Simulation summary

LiBiSSe (#160)
functional: GGA-PBEsol
remark: without LO-TO splitting
maximum zone-center phonon frequency (no LO-TO splitting): 252 cm^-1

Mg5S4Te (#119)
functional: HSE
remark: without LO-TO splitting
maximum zone-center phonon frequency (no LO-TO splitting): 390 cm^-1

Ga5P3Sb2 (R3m), +1% biaxial strain in the (11-20) plane
functional: r²SCAN
remark: without LO-TO splitting
maximum zone-center phonon frequency (no LO-TO splitting): 359 cm^-1

PGaSO6 (P312)
functional: r²SCAN
remark: without LO-TO splitting
maximum zone-center phonon frequency (no LO-TO splitting): 708 cm^-1

Nb8Ni3Ru (#12), ε_biax = -3% in the (001) plane, all other strains zero
functional: r²SCAN
remark: without LO-TO splitting
maximum zone-center phonon frequency (no LO-TO splitting): 286 cm^-1

MoGe (#129)
functional: GGA-PBEsol
remark: without LO-TO splitting
maximum zone-center phonon frequency (no LO-TO splitting): 250 cm^-1

Ba2ScAsO6 (Fm-3m)
functional: r²SCAN
remark: without LO-TO splitting
maximum zone-center phonon frequency (no LO-TO splitting): 722 cm^-1

Ta4Nb3V (#123)
functional: GGA-PBEsol
remark: without LO-TO splitting
maximum zone-center phonon frequency (no LO-TO splitting): 221 cm^-1

InSeF (#12)
functional: rVV10
remark: without LO-TO splitting
maximum zone-center phonon frequency (no LO-TO splitting): 350 cm^-1

V4MoAl (#123), at 4 gigapascals
functional: HISS
remark: without LO-TO splitting
maximum zone-center phonon frequency (no LO-TO splitting): 366 cm^-1

KAgF6 (#166), at 1.5 gigapascals
functional: r²SCAN
remark: without LO-TO splitting
maximum zone-center phonon frequency (no LO-TO splitting): 635 cm^-1

La2Fe2O3S2 (#139)
functional: PET-OMat-S (machine-learned potential)
remark: without LO-TO splitting
maximum zone-center phonon frequency (no LO-TO splitting): 506 cm^-1

RbAgS (P-6m2)
functional: GGA-PBEsol
remark: without LO-TO splitting
maximum zone-center phonon frequency (no LO-TO splitting): 207 cm^-1

Hg3SnS2Te2 (#156), at 6 gigapascals
functional: PET-OMat-S (machine-learned potential)
remark: without LO-TO splitting
maximum zone-center phonon frequency (no LO-TO splitting): 271 cm^-1

BeZn4S3Te2 (#160)
functional: GGA-PBEsol
remark: without LO-TO splitting
maximum zone-center phonon frequency (no LO-TO splitting): 503 cm^-1

CaRu2Al3 (P4/mmm)
functional: rev-vdW-DF2
remark: without LO-TO splitting
maximum zone-center phonon frequency (no LO-TO splitting): 368 cm^-1

TiPt8 (#139)
functional: r²SCAN
remark: without LO-TO splitting
maximum zone-center phonon frequency (no LO-TO splitting): 217 cm^-1

Mg8SeSTe6 (#6), -1% strain applied along the [010] axis
functional: PET-MAD-S 1.6+D3(BJ) (machine-learned potential)
remark: without LO-TO splitting
maximum zone-center phonon frequency (no LO-TO splitting): 329 cm^-1

OBr2 (I41/amd)
functional: HSE06+D3(BJ)
remark: without LO-TO splitting
maximum zone-center phonon frequency (no LO-TO splitting): 633 cm^-1

VGeO4 (#82), -3% strain applied along the [001] axis
functional: r²SCAN
remark: without LO-TO splitting
maximum zone-center phonon frequency (no LO-TO splitting): 908 cm^-1

In5Al2As4P3 (#160)
functional: r²SCAN
remark: without LO-TO splitting
maximum zone-center phonon frequency (no LO-TO splitting): 435 cm^-1

LiLa2CuO2Se2 (#115)
functional: GGA-PBEsol
remark: without LO-TO splitting
maximum zone-center phonon frequency (no LO-TO splitting): 453 cm^-1

NaAl2S3I (#8), in the AgAl2S3I lattice
functional: GGA-PBEsol
remark: without LO-TO splitting
maximum zone-center phonon frequency (no LO-TO splitting): 481 cm^-1

RbLiCl2 (#129)
functional: LDA
remark: without LO-TO splitting
maximum zone-center phonon frequency (no LO-TO splitting): 428 cm^-1

Zn4TaNbN6 (#5)
functional: PET-OMat-S (machine-learned potential)
remark: without LO-TO splitting
maximum zone-center phonon frequency (no LO-TO splitting): 761 cm^-1

MgSnZn2Te4 (C2/m)
functional: r²SCAN
remark: without LO-TO splitting
maximum zone-center phonon frequency (no LO-TO splitting): 202 cm^-1

Rb4H4TeS3 (#1), in the K4H4TeS3 lattice
functional: GGA-PBEsol
remark: without LO-TO splitting
maximum zone-center phonon frequency (no LO-TO splitting): 4019 cm^-1

TiAl3-type Pd3In (I4/mmm), +0.75% uniaxial strain along [110]
functional: HSE
remark: without LO-TO splitting
maximum zone-center phonon frequency (no LO-TO splitting): 199 cm^-1

Ca2AuSb (Fm-3m)
functional: GGA-PBEsol
remark: without LO-TO splitting
maximum zone-center phonon frequency (no LO-TO splitting): 182 cm^-1

Cr3Si (#225), -0.8% strain applied along the [001] axis
functional: GGA-PBEsol
remark: without LO-TO splitting
maximum zone-center phonon frequency (no LO-TO splitting): 390 cm^-1

Lu2SSeH2 (P-3m1)
functional: r²SCAN
remark: without LO-TO splitting
maximum zone-center phonon frequency (no LO-TO splitting): 1201 cm^-1

rock-salt YN
functional: r²SCAN
remark: without LO-TO splitting
maximum zone-center phonon frequency (no LO-TO splitting): 200 cm^-1